Formula	Space group	Theory	Result
SrLuGe4N7	P63mc	r2SCAN	V/N 13.0 Å³/atom
cubic Ce4Rh12Si	Im-3m	r2SCAN	n(Ce 5d) per atom summed over filled states 2.5; mean energy of the filled cerium 5d states measured from the Fermi level -2.88 eV; n(Ce 4f) per atom summed over filled states 1.0; mean energy of the filled cerium 4f states measured from the Fermi level -1.50 eV; n(Rh 4d) per atom summed over filled states 8.2; mean energy of the filled rhodium 4d states measured from the Fermi level -2.49 eV
tetragonal Ti2Mn2RhIrAl2	P-4m2	r2SCAN	V/N 13.8 Å³/atom
HfAgAuZn	F-43m	r2SCAN	calculated band gap 0.00 eV
orthorhombic LiCu3O2	Ibam	r2SCAN with spin–orbit coupling	VB spin splitting 0.00 meV; valence-band spin-splitting constant 0.00 eV Å; SOC-induced conduction-band spin splitting 0.00 meV; spin-splitting coefficient α for conduction electrons 0.00 eV Å
tetragonal Ra2Mn3Sb2O2	I4/mmm	r2SCAN	magnetization M 0.00 μB/atom
PdCuZn2	P4/mmm	r2SCAN	absorption cross section per particle volume (C_abs/V) for a small sphere immersed in water, 400 to 700 nm 31 μm²/μm³; absorption cross section per particle volume (C_abs/V) for a small sphere immersed in water, 700 to 1350 nm 1.6 μm²/μm³
tetragonal Hf2MnPd9	P4/mmm	r2SCAN	elastic stiffness C11 250 GPa; elastic stiffness C12 144 GPa; elastic stiffness C13 145 GPa; elastic stiffness C33 242 GPa; elastic stiffness C44 103 GPa; elastic stiffness C66 104 GPa
NiSnGe	Pnma	r2SCAN	reflectance at a wavelength of 450 nm 58 %; reflectance at a wavelength of 550 nm 65 %; reflectance at a wavelength of 633 nm 64 %; reflectance at a wavelength of 650 nm 62 %
tetragonal VPd9Sb2	P4/mmm	r2SCAN	total DOS at the Fermi energy calculated with SOC 0.63 per eV per atom
tetragonal Mn2FeInC	P4/mmm	r2SCAN	K_0 130 GPa
rhombohedral Ca3Nb4O12F2	R-3m	r2SCAN	mean Bader atomic volume of calcium 12.2 Å^3; mean Bader atomic volume of niobium 8.8 Å^3; mean Bader atomic volume of oxygen 14.6 Å^3; mean Bader atomic volume of fluorine 16.6 Å^3
tetragonal Cr3FeAl2	P4mm	r2SCAN	absorption cross section per particle volume (C_abs/V) for a small sphere immersed in water, 400 to 700 nm 10 μm²/μm³; absorption cross section per particle volume (C_abs/V) for a small sphere immersed in water, 700 to 1350 nm 4.1 μm²/μm³
ZrMn3Pd12	P4/mmm	r2SCAN	largest on-site spin moment (sphere-integrated) 4.21 μ_B
NdPdScTe3	P21/m	r2SCAN+rVV10	average net Bader charge per Nd atom 1.68 e; average net Bader charge per Pd atom -0.42 e; average net Bader charge per Sc atom 1.65 e; average net Bader charge per Te atom -0.97 e
orthorhombic SrAu10Bi	Pmmm	r2SCAN	ρλ along the worst axis 27.1 ×10⁻¹⁶ Ω m²